DFT results

## ErLuNi2I in No. 186
DFT (r2SCAN) results
remark: 4f moments left out
total magnetic moment per atom: 0.03 μ_B/atom

## Ag3NbS4 in No. 215
DFT (r2SCAN) results
lowest formation energy of an AB + BA antisite defect pair: 3.39 eV

## quartz-type GaAsO4
r²SCAN+rVV10 results
electron density-of-states effective mass: 0.42 m0
electron effective mass in the lightest direction: 0.39 m0
electron effective mass in the heaviest direction: 0.44 m0
interband spacing to the next-higher band at the electron band edge: 1.94 eV
density of states effective mass of holes mdh: 26.44 m0
minimum eigenvalue of the hole effective-mass tensor: 9.98 m0

## K4Li2BiSb in No. 51, (100) facet
r²SCAN+rVV10 results
ionisation potential from a semi-local functional: 1.85 eV
E_vac − E_CBM (semilocal DFT): 0.98 eV

## Th2Mo in No. 140, (312) facet
r²SCAN+rVV10 results
specific surface energy: 1.34 J/m²

## LaIn in No. 139
DFT (r2SCAN) results
highest magnetic moment on any atom: 0.16 μ_B
saturation magnetic polarisation Js: 0.06 T
abs(P(EF)): 19 %
ferromagnetic stabilization energy relative to the lowest competing magnetic order: 6 meV per magnetic atom

## Nb5SiSb2 in No. 140
DFT (r2SCAN) results
computed electronic band gap: 0.00 eV

## CaHo2Ni2 in C2/m
DFT (r2SCAN) results
density: 6.98 g/cm³
density of states at the Fermi energy: 0.76 per eV per atom

## Ga-doped SiGe (8% Ge, [Ga] = 10^20.7 cm⁻³) grown at 800 °C
HSE (25% exact exchange in Si, 33% in Ge) defect energies with mass action results
log10 of the hole concentration in cm⁻³: 20.69
supersaturation Δμ: 0.631 eV

## LaEuSb in No. 139
r²SCAN+rVV10 results
ΔEf: -1.08 eV atom⁻¹

## Si: the Si(001) surface with 1 Ge and 3 O added, and 1 Si removed, structure c1e753
DFT (r2SCAN) results
energy relative to the initial configuration: -0.97 eV

## CsCu2Cl3 in Cmcm
DFT (r2SCAN) results
ΔEf: -1.17 eV atom⁻¹